Computed values

We ran EV93 on cubic TaCu3 (space group Pm-3m, No. 221) and found that its density of states within about 0.2 eV of the Fermi level is 1.455 states/eV per atom and its mean Fermi velocity is 2.390 10⁵ m/s.
When tetragonal BaCuZnAs2 (space group I-4m2, No. 119) is calculated with HISS+SOC, the density of states within about 0.2 eV of the Fermi level is 0.339 states/eV per atom.